Q: What does r²SCAN+rVV10 give for trigonal Ba2SnTe3 [P-3m1, No. 164]?
A: The root-mean-square displacement of Ba along one axis at 0 K is 0.042 Å, the root-mean-square displacement of Sn along one axis at 0 K is 0.057 Å and the root-mean-square displacement of Te along one axis at 0 K is 0.043 Å.

Task: estimate the r2SCAN meta-GGA result for tetragonal Ti2In5 [P4/mbm, No. 127].
Answer: root-mean-square displacement of Ti along one axis at 0 K 0.045 Å and root-mean-square displacement of In along one axis at 0 K 0.039 Å

Task: estimate the r2SCAN meta-GGA result for orthorhombic TiW3 [Immm, No. 71].
Answer: root-mean-square displacement of Ti along one axis at 0 K 0.038 Å and root-mean-square displacement of W along one axis at 0 K 0.026 Å

Q: What does r2SCAN meta-GGA give for Be2GeSiN4 [I-4]?
A: The root-mean-square displacement of Be along one axis at 0 K is 0.057 Å, the root-mean-square displacement of Ge along one axis at 0 K is 0.031 Å, the root-mean-square displacement of Si along one axis at 0 K is 0.037 Å and the root-mean-square displacement of N along one axis at 0 K is 0.046 Å.

Task: estimate the r2SCAN meta-GGA result for tetragonal Cu2BeSnS4 [I-42m, No. 121].
Answer: root-mean-square displacement of Cu along one axis at 0 K 0.052 Å, root-mean-square displacement of Be along one axis at 0 K 0.069 Å, root-mean-square displacement of Sn along one axis at 0 K 0.038 Å and root-mean-square displacement of S along one axis at 0 K 0.049 Å

Task: estimate the r2SCAN meta-GGA result for half-Heusler ScRhTe.
Answer: root-mean-square displacement of Sc along one axis at 0 K 0.044 Å, root-mean-square displacement of Rh along one axis at 0 K 0.036 Å and root-mean-square displacement of Te along one axis at 0 K 0.033 Å

Q: What does r2SCAN meta-GGA give for cubic Gd3InN [Pm-3m, No. 221]?
A: The root-mean-square displacement of Gd along one axis at 0 K is 0.035 Å, the root-mean-square displacement of In along one axis at 0 K is 0.039 Å and the root-mean-square displacement of N along one axis at 0 K is 0.060 Å.

Task: estimate the r2SCAN meta-GGA result for antifluorite lithium sulphide.
Answer: root-mean-square displacement of Li along one axis at 0 K 0.088 Å and root-mean-square displacement of S along one axis at 0 K 0.053 Å

Q: What does r2SCAN meta-GGA give for Ho(SeO3)Cl [Pnma]?
A: The root-mean-square displacement of Ho along one axis at 0 K is 0.033 Å, the root-mean-square displacement of Se along one axis at 0 K is 0.040 Å, the root-mean-square displacement of Cl along one axis at 0 K is 0.065 Å and the root-mean-square displacement of O along one axis at 0 K is 0.065 Å.

Q: What does r2SCAN meta-GGA give for orthorhombic CaCd2 [Imma, No. 74]?
A: The root-mean-square displacement of Ca along one axis at 0 K is 0.059 Å and the root-mean-square displacement of Cd along one axis at 0 K is 0.046 Å.

Task: estimate the r2SCAN meta-GGA result for orthorhombic distrontium cerate [Pbam, No. 55].
Answer: root-mean-square displacement of Sr along one axis at 0 K 0.039 Å, root-mean-square displacement of Ce along one axis at 0 K 0.031 Å and root-mean-square displacement of O along one axis at 0 K 0.060 Å

Task: estimate the r²SCAN+rVV10 result for rhombohedral KGdTe2 [R-3m, No. 166].
Answer: root-mean-square displacement of K along one axis at 0 K 0.064 Å, root-mean-square displacement of Gd along one axis at 0 K 0.038 Å and root-mean-square displacement of Te along one axis at 0 K 0.040 Å

Q: What does r2SCAN meta-GGA give for triclinic NaZnHP2O7 [P-1, No. 2]?
A: The root-mean-square displacement of Na along one axis at 0 K is 0.074 Å, the root-mean-square displacement of Zn along one axis at 0 K is 0.044 Å, the root-mean-square displacement of H along one axis at 0 K is 0.121 Å, the root-mean-square displacement of P along one axis at 0 K is 0.041 Å and the root-mean-square displacement of O along one axis at 0 K is 0.059 Å.

Task: estimate the r2SCAN meta-GGA result for orthorhombic Cs2Co3S4 [Ibam, No. 72].
Answer: root-mean-square displacement of Cs along one axis at 0 K 0.047 Å, root-mean-square displacement of Co along one axis at 0 K 0.048 Å and root-mean-square displacement of S along one axis at 0 K 0.054 Å

Task: estimate the r2SCAN meta-GGA result for monoclinic Ca2MgMoO6 [P2_1/c, No. 14].
Answer: root-mean-square displacement of Ca along one axis at 0 K 0.049 Å, root-mean-square displacement of Mg along one axis at 0 K 0.048 Å, root-mean-square displacement of Mo along one axis at 0 K 0.031 Å and root-mean-square displacement of O along one axis at 0 K 0.056 Å

Task: estimate the r²SCAN+U result for rhombohedral Co10Ge3O16 [R-3m, No. 166].
Answer: root-mean-square displacement of Co along one axis at 0 K 0.040 Å, root-mean-square displacement of Ge along one axis at 0 K 0.033 Å and root-mean-square displacement of O along one axis at 0 K 0.053 Å